Formula & Space group & Case & Functional & Remark & Result & experimental value \\
\hline
sphalerite (ZnS) & - & selenium substitutional on sulfur, 1 in every 16 substituted & mBJ & - & theoretical width of the largest electronic gap close to E$_F$ 3.700 eV; theoretical highest occupied to lowest unoccupied eigenvalue gap 3.700 eV & undoped ZnS (zinc blende, F-43m): band gap 3.68 eV (direct, bulk) \\
TiNbC2 & R-3m & (11-20) surface, 9.3 Å film & GGA-PBE & doubtful: it includes the strain energy of another functional's geometry & surface energy σ 3.32 J/m^2 & - \\